DFT results

rhombohedral Nb$_3$TiO$_6$ (R-3, No. 148)
functional: DD-RSH-CAM with spin-orbit coupling
theoretical excess of the least direct gap over the band gap by DD-RSH-CAM: 0.22 eV